DD-PBE0 predicts that vacant O site in amorphous In–Ga oxide (In:Ga = 2:1) (E_F at the CBM, referenced to ½O2) (remark: a learned potential made the glass; not checked against measurements) has a σ(E_f,min + E_m,LR) over samples, q = +2 of 0.34 eV.

r2SCAN predicts that interstitial hydrogen in amorphous indium gallium zinc oxide (In:Ga:Zn = 1:4:1) (E_F at the CBM, referenced to ½H2) (remark: a learned potential made the glass; the activation energy is too high, to judge by measurements) has a σ(E_f,min + E_m,LR) over samples, q = +1 of 0.10 eV.

HISS predicts that vacant O site in amorphous Ga–Zn oxide (Ga:Zn = 5:1) (E_F at the CBM, referenced to ½O2) (remark: a learned potential made the glass; not checked against measurements) has a σ(E_f,min + E_m,LR) over samples, q = +2 of 0.29 eV.

HSE06 (relaxed in HSE06) predicts that interstitial hydrogen in amorphous indium gallium zinc oxide (In:Ga:Zn = 4:2:3) (E_F at the CBM, referenced to ½H2) (remark: a learned potential made the glass; the activation energy is too high, to judge by measurements) has a σ(E_f,min + E_m,LR) over samples, q = +1 of 0.09 eV.

DD-PBE0 predicts that interstitial H in amorphous In-Zn-O with an In/Zn atomic ratio of 1/3 (E_F at the CBM, referenced to ½H2) (remark: a learned potential made the glass; the activation energy is too high, to judge by measurements) has a σ(E_f,min + E_m,LR) over samples, q = +1 of 0.12 eV.

HISS gives interstitial H in amorphous In-Zn oxide (In:Zn = 1:1) (Fermi level at the conduction band minimum, against ½H2) (remark: a learned potential made the glass; the activation energy is too high, to judge by measurements) a σ(E_f,min + E_m,LR) over samples, q = +1 of 0.13 eV.

HISS predicts that interstitial H in amorphous Ga-Zn-O with an Ga/Zn atomic ratio of 1/5 (E_F at the CBM, referenced to ½H2) (remark: a learned potential made the glass; the activation energy is too high, to judge by measurements) has a σ(E_f,min + E_m,LR) over samples, q = +1 of 0.09 eV.

DD-PBE0 gives interstitial hydrogen in amorphous indium gallium zinc oxide (In:Ga:Zn = 5:1:6) (E_F at the CBM, referenced to ½H2) (remark: a learned potential made the glass; the activation energy is too high, to judge by measurements) a σ(E_f,min + E_m,LR) over samples, q = +1 of 0.11 eV.